First-principles data

| Formula | Case | Method | Remark | Result |
|---|---|---|---|---|
| bare rutile TiO2(110) | ordered monolayer of the thiol C11H25NS (R-SH → RS* + H*, R = 11-aminoundecyl, H* on a surface anion), 3.49 molecules per nm², 2 per cell | rev-vdW-DF2 | sensitive to the slab's thickness; protons moved, so the layer isn't quite the equation's product | tail gauche bond count 0 per cell; average number of molecule–surface bonds 1 per molecule; mean bonding distance between sulfur in the molecule and titanium in the surface 2.58 Å |
| bare W(110) | ordered monolayer of the alcohol C10H5F17O (R-OH → RO* + ½ H2, R = 1H,1H,2H,2H-perfluorodecyl), 2.83 molecules per nm², 1 per cell | rev-vdW-DF2 | - | tail gauche bond count 0 per cell; average number of molecule–surface bonds 3 per molecule; mean bonding distance between oxygen in the molecule and tungsten in the surface 2.22 Å |
| clean Re(0001) | ordered monolayer of the carboxylic acid C9H18O2 (R-COOH → RCOO* + ½ H2, R = octyl), grafting density 4.36 molecules/nm², 2 per simulation cell | rev-vdW-DF2 | - | tail gauche bond count 0 per cell; average number of molecule–surface bonds 2 per molecule; mean bonding distance between oxygen in the molecule and rhenium in the surface 2.14 Å |
| clean Ni(111) | ordered monolayer of the carboxylic acid C7H5F9O2 (R-COOH → RCOO* + ½ H2, R = 1H,1H,2H,2H-perfluorohexyl), grafting density 2.75 molecules/nm², 1 per simulation cell | rev-vdW-DF2 | - | tail gauche bond count 0 per cell; average number of molecule–surface bonds 2 per molecule; mean bonding distance between oxygen in the molecule and nickel in the surface 1.93 Å |
| bare monoclinic HfO2(001) | ordered monolayer of the phosphonic acid C11H23O3P (R-PO(OH)2 → RPO3H* + H*, R = undec-10-enyl, H* on a surface anion), 2.53 molecules per nm², 2 per cell | rev-vdW-DF2 | protons moved, so the layer isn't quite the equation's product; includes a rearrangement of the surface | tail gauche bond count 0 per cell; average number of molecule–surface bonds 4 per molecule; mean bonding distance between oxygen in the molecule and hafnium in the surface 2.25 Å |
| clean Ir(111) | ordered monolayer of the alkyne C12H5F17 (R-C≡CH → RCC* + ½ H2, R = 1H,1H,2H,2H-perfluorodecyl), grafting density 3.14 molecules/nm², 2 per simulation cell | rev-vdW-DF2 | - | tail gauche bond count 0 per cell; average number of molecule–surface bonds 5 per molecule; mean bonding distance between carbon in the molecule and iridium in the surface 2.16 Å |
| pristine (11̄02) face of the α polymorph of Al₂O₃ | ordered monolayer of the amine C8H19N (R-NH2 → RNH2*, R = octyl), grafting density 4.11 molecules/nm², 1 per simulation cell | rev-vdW-DF2 | - | tail gauche bond count 0 per cell; average number of molecule–surface bonds 1 per molecule; length of the bond between the molecule's nitrogen atom and the surface aluminum atom 2.02 Å |
| clean Cu(110) | ordered monolayer of the phosphonic acid C4H11O3P (R-PO(OH)2 → RPO3H* + ½ H2, R = butyl), grafting density 3.19 molecules/nm², 2 per simulation cell | rev-vdW-DF2 | - | tail gauche bond count 0 per cell; average number of molecule–surface bonds 3.5 per molecule; mean bonding distance between oxygen in the molecule and copper in the surface 2.12 Å |